Calculated properties

PBEsol with a finer k-mesh on r²SCAN+rVV10 geometries predicts that a shorted capacitor of polar (Pca21) Hf0.5Zr0.5O2 (111) between Ir(111) electrodes (6 cation planes thick, ordered alloy, fcc Ir strained to fit the film, abrupt single-domain model, polarization counted from cubic fluorite, with 1/2 O added and 1/2 H added for each outermost cation at its top interface, polarized toward the top interface) (remark: not checked against measurements; includes any change in the interface's reconstruction) has a ΔE_OH relative to the stoichiometric interface, O2 and H2 references at 0 K, uncorrected of -2.65 eV per OH added.